Calculated properties

According to DFT (PBE), stishovite (SiO₂) [P4₂/mnm] has a density ρ of 4.133 g/cm³, an average nearest-neighbor distance of 1.775 angstrom, a unit-cell parameter a of 4.234 angstrom, a lattice parameter c of 2.693 angstrom and an average nearest-neighbor distance at the 2-coordinate Si site of 1.775 angstrom. When it is measured, the density is 4.28 g/cm³ (stishovite, 298 K, crystallographic) and a = 4.18, c = 2.65 Å (stishovite, 298 K).